Computed values

## Y-doped zinc-blende Ga0.75Sc0.25N (16.7% of cations replaced), stress-free, one quasi-random Ga28Sc12Y8N48 cell
r2SCAN+rVV10 results
Q_Bader(Ga), mean: 1.60 e
Q_Bader(Sc), mean: 1.87 e
Q_Bader(Y), mean: 1.96 e
Q_Bader(N), mean: -1.73 e

## SiBr3* → SiBr2* + Br* on Mo(110)
r2SCAN+rVV10//rev-vdW-DF2 results
remark: the same calculation in rev-vdW-DF2 missed its lab check; the saddle is mainly another motion than the bond's breaking; further bonds break past the saddle
barrier height from the adsorbed reactant to the transition state: 0.06 eV

## amorphous In-Ga-Zn-O (In:Ga:Zn = 3:2:1), Zn atom (bonded to 4 O; 2.47 Å from the defect) at an O vacancy holding one H (charge +1; as H on metal; the missing O was bonded to 2 In, 1 Ga and 1 Zn; nearest metals Ga at 1.9 Å, Zn at 2.5 Å, In at 2.7 Å, In at 3.1 Å and In at 3.6 Å)
HSE06 on r2SCAN geometries results
remark: such values missed their lab check; a learned potential made the glass
zinc-67 quadrupolar coupling C_Q: 34.4 MHz

## gas-phase ion-pair formation e⁻ + BH2(OEt) → BH(OEt)⁺ + H⁻ + e⁻
B2GP-PLYP-D3(BJ)//ωB97X-D3(BJ) results
remark: not checked against measurements
0 K thermochemical threshold energy: 9.93 eV